First-principles data

adsorbed silicon atom on the Si-terminated surface of (021)-oriented C49 TiSi2, bulk-terminated surface by DFT-r2SCAN (remark: not checked against measurements; another, rearranged cut of this plane is lower; this ideal face wouldn't be stable in equilibrium) => 300 °C effective formation energy referred to the bulk crystal at stoichiometry -0.21 eV
adsorbed WO(OH) on W(110) by rev-vdW-DF2 => minimum W-W bond length between adsorbate and surface 2.54 Å, closest O(ads)–W(surf) contact 1.99 Å, length of the longest W-O bond within the adsorbed species 2.04 Å, d_O–H of the adsorbed species 0.97 Å
the gas-phase ion-pair formation e⁻ + InCl2(OH2) → InCl2⁻ + H2O⁺ + e⁻ by CCSD(T)//ωB97X-D3(BJ) (remark: not checked against measurements) => thermodynamic energy threshold E_thr at 0 K 9.79 eV
α-cristobalite SiO2(101) terminated by 4.9 non-geminal single silanol groups per nm², reaction O-H* + VOCl3 → O-VOCl2* + HCl (first ligand exchange), slab model with a 1.63 nm² lateral cell by r2SCAN+rVV10 (remark: this method missed its lab check on barriers) => Ea from the adsorbed state 0.58 eV, relative energy of the transition state (zero = separated reactants) 0.05 eV, reverse reaction barrier relative to the adsorbed product state 0.57 eV, overall activation energy, largest rise from any state to a later one, with desorption included 0.58 eV
pristine am-InGaZnO4 surface, surface Ga atom (bonded to 4 O, and to Cl of the adsorbate; 1.8 Å below the adsorbate-free surface's top heavy atom) beside intact adsorbed SiHCl3, 0.86 nm⁻² coverage by r2SCAN ΔSCF on r2SCAN+rVV10 geometries (remark: its lab check passed, but had no case like this; one small patch, and a learned potential made the glass; partly dissociated, with a bond stretched by over 18%; at best metastable, as a reacted form is lower) => binding energy offset of the gallium 2p3/2 photoemission peak from the substrate's own peak 0.11 eV, initial-state component of the Ga 2p3/2 binding energy shift with respect to the substrate line -0.09 eV, Ga 2p3/2 final-state shift vs. the substrate line 0.20 eV
monoclinic ZrO2, Ga substituting for Zr (Ga_Zr), charge -1, atom: O with 1 Ga at 2.11 Å and 3 Zr at 2.14 to 2.29 Å, 2.1 Å from the defect by PBEsol ΔSCF on r2SCAN geometries (remark: such values missed their lab check) => O 1s binding energy shift with respect to the corresponding site in the pristine bulk -0.45 eV, O 1s core-level binding energy shift relative to the average over O sites in the perfect crystal -0.23 eV
the Σ43 (335)[1-10] symmetric tilt grain boundary in fluorite NiSi2 by DFT-PBEsol (remark: not checked against measurements) => interfacial work of separation 1.97 J/m2
NiAl (No. 221), step along [1-11] on the (110) surface, one atomic layer in height, derived from (3 2 -1) without reconstruction, steps separated by terraces of width 5.8 Å by LDA on rescaled PBEsol geometries (remark: the same calculation in r2SCAN+rVV10 missed its lab check) => E_step per period along the step 743 meV, formation energy per unit length of step edge 151.2 meV/Å
amorphous In-Ga-Zn-O (In:Ga:Zn = 10:1:1), O atom (neighbours In at 2.06 Å (which has 4 O), In at 2.20 Å (6 O), In at 2.20 Å (6 O), In at 2.42 Å (5 O); 2.83 Å from the defect) at an O vacancy (charge 0; the missing O was bonded to 2 In and 1 Ga; nearest metals Ga at 1.8 Å, In at 2.1 Å, In at 2.6 Å, In at 3.1 Å and In at 3.2 Å) by DFT-r2SCAN (remark: not checked against measurements; a learned potential made the glass; it may ionize in a larger cell; with the core hole its sign may differ) => initial-state O 1s core-level shift (CLS) from the mean O binding energy in the defect-free film 0.66 eV, O 1s binding energy shift without final-state effects, relative to the same atom in the absence of the defect 0.21 eV
polar o-phase of HfO2 (Pca2₁), in-plane cell vectors of the polar phase's (011) plane scaled by -2% biaxial strain, own orientation of lowest energy by DFT-PBEsol (remark: not checked against measurements) => energy difference from the polar Pca2_1 film, E − E_film(Pca2_1) 0.0 meV per formula unit
Si(100)-(2×1) with one H on each dimer atom and adsorbed Cl2, coverage 0.85 per nm², reacted: split into 2 × Cl (on Si), 1 Cl-Cl bond opened by HSE06-D3//r2SCAN+rVV10 (remark: not checked against measurements; other products may be lower) => adsorption energy with surface reaction, referenced to the gas-phase molecule (exothermic negative) -3.66 eV
a free-standing (101) film of 8 cation layers cut from polar orthorhombic (Pca21) Hf0.5Zr0.5O2, polar axis c, Hf and Zr in alternate planes, at -3% biaxial strain, with 1 × (OH⁻ added on the positive face and H⁺ added on the negative face) per 35 Å² cell by r2SCAN+rVV10 (remark: not checked against measurements) => σ11 for bulk material strained to match the film (axis 1 along the 4.89 Å in-plane cell edge, tension positive) -13.33 GPa, in-plane normal stress of the equally strained bulk transverse to the 4.89 Å lattice vector (positive in tension) -12.98 GPa, absolute in-plane shear stress of the equally strained bulk along the 4.89 Å lattice vector 0.07 GPa, surface stress component parallel to the 4.89 Å lattice vector (positive = tensile) 1.90 N/m, surface stress f⊥ (perpendicular to the 4.89 Å cell edge, positive for tension) 5.69 N/m, abs. shear surface stress (along the 4.89 Å cell axis) 1.40 N/m
the reaction SiBr2Cl* → SiBrCl* + Br* on Si-terminated Mo3Si(110) by r2SCAN+rVV10//rev-vdW-DF2 (remark: the same calculation in rev-vdW-DF2 missed its lab check) => barrier height from the adsorbed reactant to the transition state 0.23 eV
BaGaGe (No. 194), r2SCAN-relaxed structure by PBEsol + Boltzmann transport with a constant relaxation time (remark: the same calculation in r2SCAN missed its lab check on Hall coefficients for a constant mean free path; a component's sign depends on the scattering that is assumed) => ordinary RH (B ∥ a, B → 0, 295 K) 1.37 ×10⁻¹⁰ m³/C, ordinary weak-field Hall coefficient at 295 K with the field along the c axis (negative for electron-like carriers) -18.8 ×10⁻¹⁰ m³/C, ordinary RH at 295 K (low-field limit, directional average, negative if electron-like) -5.34 ×10⁻¹⁰ m³/C
an isolated pair of neutral Li and Ti atoms, lowest electronic state found, positive if the Ti end is positive by scalar-relativistic r2SCAN => dipole moment at R = 1.3 Å 0.93 D, dipole moment at R = 1.4 Å 0.32 D, dipole moment at R = 1.5 Å -0.31 D, dipole moment at R = 1.6 Å -0.88 D, dipole moment at R = 1.8 Å -1.70 D, dipole moment at R = 2 Å -2.04 D
gaseous Si(NEt2)(OMe)3 by PBE0-D3(BJ) => electric dipole moment 0.92 D, ε_HOMO -6.37 eV, computed H-L gap 6.18 eV, E_ZPE 706.5 kJ/mol, S° at T = 298 K 560 J/(mol K), wavenumber of the strongest IR-active mode in the harmonic approximation 1148 cm^-1
the gas-phase dissociative electron attachment e⁻ + MgCl(OMe) → MgCl + OCH3⁻ by B2GP-PLYP-D3(BJ)//ωB97X-D3(BJ) (remark: not checked against measurements) => thermodynamic energy threshold E_thr at 0 K 2.53 eV
structurally amorphous Ir80Al20, prepared by the melt-quenching technique by DFT-PBEsol (remark: a learned potential made the glass) => density of states at the Fermi level 0.89 states/(eV atom)
Ga,Ta-codoped polar orthorhombic Hf0.5Zr0.5O2 (Pca2₁) with 12.5% Ga and 12.5% Ta on the cation sites, stress-free, one SQS (Hf12Zr12Ga4Ta4O64), homogeneous switching, polar layers become spacers and spacers become polar by DFT-PBEsol (remark: not checked against measurements; another path to the same state is lower) => polarization reversal barrier 38.0 meV per formula unit
C11b WSi2 grain boundary (asymmetric, 56°, planes (-1 1 -10)/(1 0 1)) by DFT-r2SCAN (remark: a lower structure may exist) => radius of the largest sphere containing no nuclei 2.20 Å
Si2N2O (No. 36), Al substituting for Si (Al_Si), most stable configuration of each charge state by DFT-HSE06 (remark: the supercell may bias an open shell's anisotropy; not checked against measurements) => change in formation energy per unit tensile biaxial strain in the (001) plane for charge state +1 with the Fermi level at the valence band maximum -60 meV/%, strain derivative of the defect formation energy under uniaxial tension along [100], charge state +1, Fermi level at the VBM -29 meV/%
W(NtBu)2(NMe2)2 adsorbed on bare Cu(111), not dissociated, surface concentration 0.67E14 cm-2 by r2SCAN+rVV10 => substrate deformation energy E_def,sub 0.48 eV, adsorbate distortion energy 1.26 eV, ΔE_int of the deformed adsorbate and slab -3.52 eV, nonlocal correlation contribution to the adsorption energy (dispersion) -1.33 eV
single gas-phase pair of neutral Ba and Bi atoms, lowest-energy state found, zero impact parameter, as a function of c.m. collision energy by scalar-relativistic MP2 (remark: not checked against measurements; lacks spin-orbit coupling, which matters here) => closest-approach distance at 1 eV 2.437 Å, closest-approach distance at 3 eV 2.276 Å, closest-approach distance at 10 eV 2.012 Å, closest-approach distance at 30 eV 1.710 Å, closest-approach distance at 100 eV 1.366 Å
amorphous ternary oxide containing gallium and zinc in a mole ratio of 1 to 1, O atom (bonded to 2 Ga and 2 Zn at 1.91 to 2.25 Å), defect-free quenched configuration #2 by LAK on r2SCAN geometries (remark: such values missed their lab check; a learned potential made the glass) => ¹⁷O C_Q 2.27 MHz